First-principles data

| Crystal | Symmetry | System | Method | Remark | Result |
|---|---|---|---|---|---|
| Bi3AsSe3 | P21/m | - | HSE06 with spin–orbit coupling | - | S_undoped(300 K) with DOS scattering -11 uV/K |
| Sr3Ag | P4/mmm | - | DFT (r2SCAN) | - | 4d-projected local density of states at the Fermi level per eV per strontium atom 0.52; 4d-projected local density of states at the Fermi level per eV per silver atom 0.022 |
| Bi12MnO20 | C2 | - | r2SCAN+U | - | r.m.s. amplitude of vibration of oxygen parallel to the a axis at 298 K 0.115 Å; u_rms(O) along b at 298 K 0.113 Å; O c-axis RMS displacement at 298 K 0.116 Å |
| V3Cr2Au | P4/mmm, no. 123 | - | DFT (r2SCAN) | - | gold electric field gradient (V_zz) -16.2 ×10²¹ V/m²; EFG asymmetry (Au) 0.00 |
| calciotantite (CaTa4O11) | - | electrons | r2SCAN with spin–orbit coupling | - | thermoelectric power (TEP) at 300 K with doping of 1e+21 per cubic centimetre -94 uV/K |
| HfSiSe | P4/nmm, no. 129 | holes | r2SCAN with spin–orbit coupling | The undoped crystal's own electrons and holes change the coefficient by 10 μV/K or more up to 10²¹ per cm³ at 300 K, up to 10²¹ at 600 K and up to 10²¹ at 900 K, and the second set's often at heavier doping and lower temperature too. Those values, of which some even have their sign reversed, hang on the overlap, and on giving electrons and holes the same relaxation time. r2SCAN can close a real gap. HSE06 gives these bands no gap | thermoelectric power (TEP) at 300 K with doping of 1e+20 per cubic centimetre -4 uV/K; thermoelectric power (TEP) at 300 K with doping of 1e+21 per cubic centimetre -4 uV/K |
| ScFe4Ge2 | P42/mnm, no. 136 | - | r2SCAN with spin–orbit coupling | - | magnetocrystalline anisotropy constant -0.13 MJ/m³; magnetocrystalline anisotropy (MCA) -0.021 meV per magnetic atom |
| RhIrAsO6 | P-31c, no. 163 | - | DFT (r2SCAN) | - | Ir spin moment magnitude (with SOC) 0.19 Bohr magnetons |